Computed values

| Formula | Space group | Case | Functional | Remark | Result |
|---|---|---|---|---|---|
| Ga8 Sn1(1 1 0) slab | I4/mmm | 12.3 Å slab | LDA | - | near-Fermi-level density of states (DOS, window half-width ≈ 0.2 eV) 0.391 states/eV per atom |
| LaYRhCu | F-43m | (110) surface, 7.4 Å film | r2SCAN+SOC | doubtful | near-Fermi-level density of states (DOS, window half-width ≈ 0.2 eV) 0.784 states/eV per atom |
| Mo1 P2 V1(10-10) slab | P-3m1 | 5.4 Å slab | GGA-PBEsol | - | near-Fermi-level density of states (DOS, window half-width ≈ 0.2 eV) 0.702 states/eV per atom |
| Hf2FeCu | P4/mmm | - | r²SCAN | - | near-Fermi-level density of states (DOS, window half-width ≈ 0.2 eV) 0.747 states/eV per atom; average band velocity magnitude at E_F 3.970 10⁵ m/s; spin polarization around the Fermi energy -13.39 %; VRH shear modulus G 48.29 GPa; Hill-averaged Young's modulus 129.8 GPa; elastic constant C11 210.0 GPa |
| Sc2HfIr3 | P4/mmm | (101) surface, 11.9 Å film | r²SCAN | - | near-Fermi-level density of states (DOS, window half-width ≈ 0.2 eV) 0.455 states/eV per atom |
| Ba3Sr3Mg2 | Immm | - | HISS | - | near-Fermi-level density of states (DOS, window half-width ≈ 0.2 eV) 0.937 states/eV per atom |
| MgInSnBi | P4mm | (110) surface, 9.7 Å film | LDA | doubtful | near-Fermi-level density of states (DOS, window half-width ≈ 0.2 eV) 0.415 states/eV per atom |
| Ir1 Rh1 W2 | I4/mmm | - | r²SCAN | - | near-Fermi-level density of states (DOS, window half-width ≈ 0.2 eV) 0.416 states/eV per atom; average band velocity magnitude at E_F 7.716 10⁵ m/s |
| La6Al7 | R-3m | (10-11) surface, 5.0 Å film | HSE | - | near-Fermi-level density of states (DOS, window half-width ≈ 0.2 eV) 0.604 states/eV per atom |
| Al1 Ga1 Hf1 | P4/nmm | - | OFR2 | - | near-Fermi-level density of states (DOS, window half-width ≈ 0.2 eV) 0.386 states/eV per atom |
| HfAlC2 | P4/mmm | (110) surface, 9.0 Å film | optB88-vdW | doubtful | near-Fermi-level density of states (DOS, window half-width ≈ 0.2 eV) 0.573 states/eV per atom |
| RuRh5Al6 | Immm | (001) surface, 18.9 Å film | LDA | - | near-Fermi-level density of states (DOS, window half-width ≈ 0.2 eV) 0.280 states/eV per atom |
| Au1 Fe1 Pt2 | - | slab model of the (11-20) surface, thickness of about 8 Å, with substitution of the outermost Au by Li | r²SCAN | - | near-Fermi-level density of states (DOS, window half-width ≈ 0.2 eV) 0.603 states/eV per atom; spin polarization around the Fermi energy -48.93 %; largest single-site spin moment (m_max) 3.393 μ_B |
| Cr1 Ge1 | - | slab model of the (10-10) surface, ca. 12 Å thick | HSE | - | near-Fermi-level density of states (DOS, window half-width ≈ 0.2 eV) 0.402 states/eV per atom |
| In1 Pt3 Rh1(0 0 1) slab | Cmcm | 3.9 Å slab | r²SCAN | - | near-Fermi-level density of states (DOS, window half-width ≈ 0.2 eV) 1.100 states/eV per atom |
| N4 Ti1 V1 Zr2 | R3m | - | GGA-PBEsol | - | near-Fermi-level density of states (DOS, window half-width ≈ 0.2 eV) 0.466 states/eV per atom; VRH shear modulus G 167.6 GPa; Hill-averaged Young's modulus 420.4 GPa; elastic constant C11 484.8 GPa; elastic constant C12 157.7 GPa; elastic constant C13 203.7 GPa |
| In4PAs3 | R-3m | (11-20) surface, 4.0 Å film | r²SCAN | - | near-Fermi-level density of states (DOS, window half-width ≈ 0.2 eV) 0.260 states/eV per atom |
| Ge4 Hf1 Sc1(1 1 0) slab | Amm2 | 8.0 Å slab | HSE | - | near-Fermi-level density of states (DOS, window half-width ≈ 0.2 eV) 0.348 states/eV per atom |
| C1 Nb1 Ti2 | C2/m | - | HISS | - | near-Fermi-level density of states (DOS, window half-width ≈ 0.2 eV) 0.658 states/eV per atom; average band velocity magnitude at E_F 3.498 10⁵ m/s |
| Ag1 Sb2 Te4 | R-3m | - | rVV10 | - | near-Fermi-level density of states (DOS, window half-width ≈ 0.2 eV) 0.606 states/eV per atom; VRH shear modulus G 13.31 GPa; Hill-averaged Young's modulus 36.18 GPa; elastic constant C11 64.24 GPa; elastic constant C12 35.14 GPa; elastic constant C13 34.18 GPa |
| Nb2 Pd1 S2 Se4 | C2/m | - | HSE | - | near-Fermi-level density of states (DOS, window half-width ≈ 0.2 eV) 0.130 states/eV per atom |
| Ca1 In1 N1 Sr1(1 1 0) slab | Cmcm | 10.6 Å slab | r2SCAN+SOC | - | near-Fermi-level density of states (DOS, window half-width ≈ 0.2 eV) 0.320 states/eV per atom |
| Cr5 Mn1(1 1 0) slab | C2/m | 10.6 Å slab | LDA | - | near-Fermi-level density of states (DOS, window half-width ≈ 0.2 eV) 1.092 states/eV per atom |
| TiGaAl | I41/amd | (001) surface, 6.0 Å film | r2SCAN+SOC | - | near-Fermi-level density of states (DOS, window half-width ≈ 0.2 eV) 0.459 states/eV per atom |
| Al2 Ba1 Pt1(0 0 1) slab | Cmcm | 14.6 Å slab | rMS-RPBEl | - | near-Fermi-level density of states (DOS, window half-width ≈ 0.2 eV) 0.586 states/eV per atom |
| Nb2 Ti5(0 0 1) slab | C2/c | 5.4 Å slab | r²SCAN | doubtful: the cells may differ in a second way, such as a distortion that only some of them made, so their differences needn't come from the stated change | near-Fermi-level density of states (DOS, window half-width ≈ 0.2 eV) 1.300 states/eV per atom |
| Hf1 In6 Zr5(0 0 1) slab | Immm | 19.8 Å slab | GGA-PBEsol | - | near-Fermi-level density of states (DOS, window half-width ≈ 0.2 eV) 0.756 states/eV per atom |
| Nb1 Sc2 Zn1(1 1 0) slab | P4/mmm | 4.3 Å slab | GGA-PBEsol | - | near-Fermi-level density of states (DOS, window half-width ≈ 0.2 eV) 1.013 states/eV per atom |
| In1 Ru1 Zr1 | - | slab model of the (010) surface, ~12 Å slab cut parallel to {001} of the tetragonal parent structure, with Ga occupying the outermost In sites | HSE | - | near-Fermi-level density of states (DOS, window half-width ≈ 0.2 eV) 0.618 states/eV per atom |
| Al1 Y6 Zn5(0 1 0) slab | Cmmm | 15.0 Å slab | optPBE-vdW | - | near-Fermi-level density of states (DOS, window half-width ≈ 0.2 eV) 0.932 states/eV per atom |
| Al2 Sc1 | P6/mmm | - | r²SCAN | - | near-Fermi-level density of states (DOS, window half-width ≈ 0.2 eV) 0.360 states/eV per atom; average band velocity magnitude at E_F 5.872 10⁵ m/s |
| Al2 B1 Rh6(1 1 1) slab | Fm-3m | 4.5 Å slab | r2SCAN+SOC | - | near-Fermi-level density of states (DOS, window half-width ≈ 0.2 eV) 1.268 states/eV per atom |